Calculated properties

crystal  theory  shortest bond from adsorbate Rh to surface Rh [Å]  shortest bond from adsorbate C to surface Rh [Å]  Rh-C bond length within the adsorbate [Å]  C-O bond length within the adsorbate [Å]
Rh(CO)_ads on rhodium (211)  rev-vdW-DF2  2.55  2.11  2.04  1.19